Calculated properties

At the r2SCAN meta-GGA level, InBNSb [P3m1, #156] shows an E_form of 0.36 eV per atom.

According to HSE06 hybrid DFT, Ga5Al3C6 [Pm, #6] (remark: doubtful: it includes the strain energy of another functional's geometry) has an E_form of 0.23 eV per atom.

At the r2SCAN meta-GGA level, Al6CoNi3Pt2 [Amm2, #38] shows an E_form of -0.77 eV per atom.

According to DFT-LDA, GaAu4Ca5 [P4/mmm, #123] (remark: doubtful: it includes the strain energy of another functional's geometry) has an E_form of -0.71 eV per atom.